Calculated properties

Q: What does PBEsol on rescaled r2SCAN geometries give for a free-standing 0.58 nm diameter [100] nanowire of HfSi2 (Cmcm) (6 atoms per repeat, as Hf2Si4) (remark: this method missed its lab check on elements' work functions)?
A: The work function Φ is 3.93 eV.